Cu(111) substrate under thermal ALD of Cu (Cu(dmap)2 dose, then H₂O₂), doses: 10 Pa for 2 s then 100 Pa for 10 s, with 5 s purges, dmap: 1-dimethylamino-2-propoxide / a mean-field microkinetic model on r²SCAN+rVV10//rev-vdW-DF2 (worse than guessing on published processes) (remark: this model missed its lab check; deposition by the precursor itself is probably false at low temperatures; the precursor already loosens a ligand as it lands; the model has no sink for the precursor's carbon, so any that stays limits growth; saturation is unsure, as dense layers rebuild the surface; unlimited, CVD-like growth from an endless supply of gas, with solid C favoured) / net Cu GPC at 300 °C: 77000 atoms/nm² / net Cu GPC at 400 °C: 120000 atoms/nm²